LAK run on CsAlSe3 (space group Cc) finished: harmonic mean of the directional hole effective masses = 1.752 mₑ
PBEsol+D3(BJ) run on AlLa3O (space group Pm-3m) finished: atomic volume = 23.7 A^3/atom
PBEsol run on In4AlP5 (space group I-4m2) (remark: without LO-TO splitting) finished: maximum zone-center phonon frequency (no LO-TO splitting) = 406 cm-1
PBEsol run on InSrNaF6 (space group P312), at a pressure of 7.5 GPa finished: atomic volume = 14.1 A^3/atom
PBEsol+SOC run on IrNaS2 (space group P3m1) finished: electron band mass = 0.39 mₑ
PET-OMat-S (machine-learned potential) run on In2ScYN4 (space group R3m) finished: formation energy = -0.79 eV/atom
r²SCAN run on GaIn4BSb6 (space group C222) finished: formation energy = -0.04 eV/atom
r²SCAN+SOC run on Ti3MoIr2 (space group Cmmm), -1% biaxial strain in the (001) plane finished: atomic volume = 14.8 A^3/atom
PBEsol run on YMo2B6 (space group P6/mmm) finished: DOS within ~0.2 eV of EF = 0.469 states/eV per atom, VRH shear modulus G = 170.8 GPa, modulus of elasticity (Hill average) = 420.8 GPa, second-order elastic constant C11 = 533.4 GPa, second-order elastic constant C12 = 92.49 GPa, second-order elastic constant C13 = 194.8 GPa
r²SCAN run on BaPBiO6 (space group P312) finished: ε(0) = 12.3
PBEsol run on Co4Pd3Pt (space group I4/mmm) finished: atomic volume = 12.8 A^3/atom
TM run on NaAuS2 (space group C2/m) finished: atomic volume = 22.1 A^3/atom